Calculated properties

| Compound | Case | Functional | ECN of O | d_mean(O), bond length [Å] |
|---|---|---|---|---|
| monoclinic Hf0.5Zr0.5O2 (P21/c) alloyed with Ge at 6.25% of the metal sites | -1% biaxial strain relative to the polar phase's (001) plane, lowest-energy orientation for this phase, one Hf15Zr15Ge2O64 SQS cell | r2SCAN+rVV10 | 3.3 | 2.108 |